{"compound": "Ce2SCl4", "space_group": "C2/c", "method": "r2SCAN+U", "local magnetic moment on Ce [μ_B]": 0.99}
{"compound": "CsEuS2", "space_group": "P6_3/mmc", "method": "r2SCAN+rVV10", "local magnetic moment on Eu [μ_B]": 6.32, "local magnetic moment on S [μ_B]": -0.18}
{"compound": "NASICON-type MnTi4(PO4)6", "method": "r2SCAN+U", "local magnetic moment on Mn [μ_B]": 4.37}
{"compound": "Na15Pb4", "space_group": "I-43d", "method": "r²SCAN", "local magnetic moment on Pb [μ_B]": 0.08}
{"compound": "Cs2PuBr4F2", "space_group": "P-1", "method": "r2SCAN+U", "local magnetic moment on Pu [μ_B]": 3.48}
{"compound": "Co2NiPdAl4", "space_group": "R-3m", "method": "r²SCAN", "local magnetic moment on Co [μ_B]": 1.17, "local magnetic moment on Ni [μ_B]": 0.36, "local magnetic moment on Pd [μ_B]": 0.12}
{"compound": "Rb2Ce2MnSe6", "space_group": "C2/m", "method": "r2SCAN+rVV10", "local magnetic moment on Ce [μ_B]": 0.18, "local magnetic moment on Mn [μ_B]": 4.40}
{"compound": "Bi6PuO12", "space_group": "P-1", "method": "r2SCAN+U", "local magnetic moment on Pu [μ_B]": 1.89}
{"compound": "Ca2EuTaO6", "space_group": "Pc", "method": "r²SCAN", "local magnetic moment on Eu [μ_B]": 5.95}
{"compound": "K2Cr2VS6", "space_group": "C2/m", "method": "r²SCAN", "local magnetic moment on Cr [μ_B]": 2.76, "local magnetic moment on V [μ_B]": 1.16}
{"compound": "FeCoIrAl", "space_group": "F-43m", "method": "r²SCAN", "local magnetic moment on Fe [μ_B]": 3.22, "local magnetic moment on Co [μ_B]": 1.63, "local magnetic moment on Ir [μ_B]": 0.44, "local magnetic moment on Al [μ_B]": -0.04}
{"compound": "HfFe2Pd9", "space_group": "P4/mmm", "method": "r²SCAN", "local magnetic moment on Fe [μ_B]": 3.63}